Computed values

formula; space group; case; method; work function φ [eV]
Sc₃Zn₅; I4/mmm, No. 139; (001) surface, terminated by 2 Zn over Sc; r2SCAN meta-GGA; 3.95
cubic lanthanum titanium trioxide; Pm3̄m, No. 221; (210) surface, terminated by half a plane of TiO₂ over LaO; r2SCAN meta-GGA; 3.35
GdAgGe; P6̄2m, No. 189; (101̄0) surface, terminated by half a plane of Ag over Ge; r2SCAN meta-GGA; 3.98
Fe7Co; Immm; (013) surface, ending in Fe over Fe, Fe and Co; r2SCAN meta-GGA; 3.81
LaPt₂Cu₃; Cmmm, No. 65; (010) surface, terminated by Cu over 2 Pt; r2SCAN meta-GGA; 4.73
Ag3TaTe4; P-43m; (111) surface, ending in 3 Ag over 4 Te; r2SCAN+rVV10; 5.81
SrCu₂As₂; I4/mmm, No. 139; (001) surface, terminated by half a plane of Sr over As; r2SCAN meta-GGA; 2.19
HfZr₂N; Cmc2₁, No. 36; (021) surface, terminated by half a plane of Zr over Zr and Zr; r2SCAN meta-GGA; 3.27
half-Heusler ScPtSb; -; (100) surface, terminated by half a plane of Pt over ScSb; r2SCAN meta-GGA; 3.88
ScAgInSn; Pmmm, No. 47; (010) surface, terminated by AgSn over ScIn; r2SCAN meta-GGA; 4.51
filled skutterudite LaRu₄Sb₁₂; -; (100) surface, terminated by LaSb₄ over 4 Sb; r2SCAN meta-GGA; 4.39
Ti₆Ga₂C; Fm3̄m, No. 225; (100) surface, terminated by Ti₄C over Ti₂Ga₂; r2SCAN meta-GGA; 4.23
A15 V₃Au; Pm3̄n, No. 223; (100) surface, terminated by half a plane of V over V₂Au; r2SCAN meta-GGA; 4.11
ScTiRu₂; Fm3̄m, No. 225; (100) surface, terminated by ScTi over 2 Ru; r2SCAN meta-GGA; 3.38
Heusler Ru2TiSn; Fm-3m; (111) surface, ending in half a plane of Ti over Ru; r2SCAN meta-GGA; 3.42
Au₄SnSb₃; Pm3̄m, No. 221; (100) surface, terminated by Au₂SnSb over Au₂Sb₂; r2SCAN meta-GGA; 4.51